Compound	Space group	Case	Method	Highest principal lattice thermal conductivity (LTC) at 300 K from an r2SCAN phonon BTE calculation [W/mK]	Average LTC at 300 K excluding isotope scattering, from r2SCAN Boltzmann transport calculations [W/mK]	4-phonon to total scattering rate ratio for heat-carrying modes (phonon BTE, r2SCAN, 300 K) [%]	Phonon mean free path at 50% cumulative lattice thermal conductivity at 300 K (BTE, r2SCAN) [nm]	Phononic thermal conductivity κ$_{ph}$ parallel to the crystallographic a axis at 300 K from the BTE at the r2SCAN level [W/mK]	r2SCAN lattice thermal conductivity κ$_{L}$ in the b direction at 300 K from the phonon Boltzmann equation [W/mK]
ZnCu$_{2}$SiTe$_{2}$Se$_{2}$	C2	temperature: 300	r²SCAN	4.23	3.81	13.1	98.6	3.89	3.79